Computed values

r2SCAN-D4//ωB97X-D3(BJ) run on gas-phase ion-pair formation e⁻ + MeOH → CH2OH⁺ + H⁻ + e⁻, parent molecule: methanol (remark: not checked against measurements) finished: thermochemical threshold Eth(0 K) = 10.91 eV
one-shot HSE06 on r2SCAN+rVV10 orbitals and geometries run on free-standing β-Ga2O3 (001) slab (C2/m phase) with 3 cation layers, indexed on a 12.2 × 3.0 × 5.8 Å cell, bare (remark: this method missed its lab check; it may have no barrier to the lower form; only metastable; the k-mesh can miss a band edge) finished: ionisation energy from the bulk band edge (face with the higher vacuum level) = 9.15 eV, bulk-referenced ionization potential on the side with the lower vacuum level = 9.05 eV